First-principles data

formula	symmetry	method	result
CdBeS2	I-42d	the study of doping limits (r²SCAN, against HSE06's band edges)	p-type Fermi-level pinning energy above the valence-band maximum -0.13 eV; n-type doping limit below the CBM 0.43 eV
ordered CdTe0.2Se0.8	I-4	the study of doping limits (r²SCAN+rVV10, against HSE06's band edges)	p-type Fermi-level pinning energy above the valence-band maximum -0.04 eV; n-type doping limit below the CBM -0.77 eV
CdInSbTe	Pmn21	the study of doping limits (r²SCAN+rVV10, against HSE06's band edges)	p-type Fermi-level pinning energy above the valence-band maximum 0.01 eV; n-type doping limit below the CBM -0.14 eV
ZnBe3Te4	I-42m	the study of doping limits (r²SCAN, against HSE06's band edges)	p-type Fermi-level pinning energy above the valence-band maximum -0.80 eV; n-type doping limit below the CBM 0.83 eV
Y2ZnO4	C2/m	the study of doping limits (r²SCAN, against HSE06's band edges)	p-type Fermi-level pinning energy above the valence-band maximum 1.03 eV; n-type doping limit below the CBM 1.33 eV
hawleyite (CdS)	-	the study of doping limits (r²SCAN, against HSE06's band edges)	p-type Fermi-level pinning energy above the valence-band maximum -0.05 eV; n-type doping limit below the CBM -0.96 eV
Ca2Hf7O16	R-3	the study of doping limits (r²SCAN, against HSE06's band edges)	p-type Fermi-level pinning energy above the valence-band maximum 1.54 eV; n-type doping limit below the CBM 0.97 eV
In10Sn2O19	Cmc2_1	the study of doping limits (r²SCAN, against HSE06's band edges)	p-type Fermi-level pinning energy above the valence-band maximum 2.10 eV